When a freestanding sheet of VMn2SbS5 is calculated with DFT-HSE06, the largest on-site spin moment is 4.473 Bohr magnetons. We ran HSEsol on SnSi3 (R3m) (remark: doubtful: the step to a band edge, which was taken from another method's bands, may not hold here) and found that its theoretical direct band gap is 0.909 eV. When LiHS (Ama2) (+4.5% shear strain between [001] and [010]) is calculated with PW91, the average high-frequency dielectric constant is 3.193 and the mean long-wavelength refractive index is 1.787. We ran DFT-PBE on NbO2 (C2/m) (+0.75% biaxial strain in the (001) plane) and found that its cell length a is 13.37 Å, its unit cell dimension b is 3.914 Å, its lattice parameter c is 6.834 Å, its ρ is 4.989 g/cm³, its avg. NN distance r_NN is 1.946 Å and its minimum distance from Nb to its nearest neighbors is 1.788 Å. In experiments on unstrained NbO2 (I41/a), the density is 5.9 g/cm³ (X-ray). When AlSbP2Br2 (P2/m) (at 3 GPa) is calculated with DFT-PBEsol, the N(E) within ~0.2 eV of E_F is 0.230 states/eV per atom. When AlGa3PAs3 (R3m) (+2% biaxial strain in the (0001) plane) is calculated with PBE+D4, the hole effective mass m_h* harmonically averaged over directions is 0.128 m_e. When L12 Fe3Ga (Pm-3m) (-0.8% uniaxial strain along [001]) is calculated with DFT-PBE, the ρ is 8.068 g/cm³, the avg. NN distance r_NN is 2.580 Å, the minimum distance from Ga to its nearest neighbors is 2.580 Å, the d_max from Ga to its first coordination shell is 2.595 Å and the avg. transverse strain ε_T is 0.371 %. We ran rev-vdW-DF2 on a freestanding sheet of MoWS4 (remark: without LO-TO splitting) and found that its highest phonon wavenumber at q = 0 (without LO–TO splitting) is 450 cm-1. We ran DFT-PBE on SnZrPb2O6 (I4mm) (+0.5% biaxial strain in the (001) plane) and found that its ΔE vs. the undeformed cell is 0.409 meV per atom and its half-trace of the in-plane stress tensor (compression negative) is 1.144 GPa. When Al11NiTa4 (C222) is calculated with DFT (LDA), the d_max from Al to its first coordination shell is 2.890 Å. When AgI (F-43m) (started as I-4m2) is calculated with DFT-PBEsol, the ρ is 5.816 g/cm³, the avg. NN distance r_NN is 2.792 Å, the cell length a is 6.448 Å and the shortest Ag nearest-neighbor distance is 2.792 Å. As measured, it has a density of 5.67 g/cm³ (sphalerite) and a = 6.473 Å (sphalerite, 298 K). We ran PW91 on CdMnTe2 (Cm) (-0.75% uniaxial strain along [010]) and found that its magnetization M is 0.0 Bohr magnetons per atom.